Computed values

According to r2SCAN, Sc3Pd3Al2 (P63/mcm, No. 193) has a mean Bader charge (Sc) of 1.41 e, a mean Bader charge (Pd) of -2.17 e and a mean Bader charge (Al) of 1.13 e.